compound  symmetry  functional  ħω_p [eV]  √⟨v_F²⟩ [×10⁵ m/s]  ρ·λ [×10⁻¹⁶ Ω m²]  minimum unscreened plasma frequency [eV]  largest principal plasma frequency [eV]  ρ × λ (best axis) [×10⁻¹⁶ Ω m²]
Zr4C2Se  R-3m  r²SCAN  2.14  2.96  37.3  0.93  2.54  27.3
CuAu₃Zn₈  #69  r²SCAN  7.36  10.4  10.1  6.62  7.89  9.13